Computed values

HSE06 predicts that the (100) surface of tantalum monophosphide in I4_1md (8.3 Å film) (remark: doubtful: it includes the strain energy of another functional's geometry) has an E_surf of 3.14 J/m^2.

HSE06 predicts that the (110) surface of BaPo in Fm-3m (7.5 Å film) has an E_surf of 0.53 J/m^2.

HSEsol gives the (010) surface of La1 Rh2 Zn5 in Immm (7.5 Å film) (remark: doubtful: it includes the strain energy of another functional's geometry) an E_surf of 1.16 J/m^2.

SevenNet-l3i5 (machine-learned potential) predicts that the (110) surface of rock-salt ZrN in Fm-3m (9.7 Å film) has an E_surf of 2.24 J/m^2.

AM05 predicts that the (010) surface of Ca2YAu2AgIn3 in Amm2 (20.3 Å film) (remark: doubtful: it includes the strain energy of another functional's geometry) has an E_surf of 1.07 J/m^2.

HISS predicts that the (100) surface of Mg2Cd3Te5 in Imm2 (9.2 Å film) (remark: doubtful: it includes the strain energy of another functional's geometry) has an E_surf of 0.31 J/m^2.

HSE06 gives the (110) surface of Pt3Pd2 in I4/mmm (7.8 Å film) (remark: doubtful: it includes the strain energy of another functional's geometry) an E_surf of 1.77 J/m^2.

r2SCAN predicts that the (110) surface of Al2 Cu1 Ni1 in P4/mmm (4.1 Å film) has an E_surf of 1.46 J/m^2.

r2SCAN+rVV10 gives the (11-20) surface of Ba1 Ge2 Ni1 in R-3m (4.1 Å film) an E_surf of 0.94 J/m^2.

WC predicts that the (010) surface of Au1 Ca2 Pd1 in P2_1/m (4.5 Å film) (remark: doubtful: it includes the strain energy of another functional's geometry) has an E_surf of 1.03 J/m^2.

PET-OMat-S (machine-learned potential) gives the (11-20) surface of C1 V1 Zr2 in P6_3/mmc (4.8 Å film) an E_surf of 1.75 J/m^2.

r2SCAN gives the (100) surface of Ca2 Ga1 Pd2 in C2/c (4.8 Å film) an E_surf of 0.93 J/m^2.

LDA gives the (110) surface of Mg5 Zn1 in P4/mmm (6.7 Å film) (remark: doubtful: it includes the strain energy of another functional's geometry) an E_surf of 0.82 J/m^2.

HSE06 gives the (001) surface of Co1 Mn3 Si1 in P2_13 (6.0 Å film) (remark: doubtful: it includes the strain energy of another functional's geometry) an E_surf of 1.28 J/m^2.

vdW-DF3-opt2 predicts that the (100) surface of Cu8Al3 in C2/m (11.9 Å film) (remark: doubtful: it includes the strain energy of another functional's geometry) has an E_surf of 1.96 J/m^2.

LDA gives the (010) surface of Ca1 Cd2 Cs2 S4 in C2/m (4.2 Å film) (remark: doubtful: it includes the strain energy of another functional's geometry) an E_surf of 0.55 J/m^2.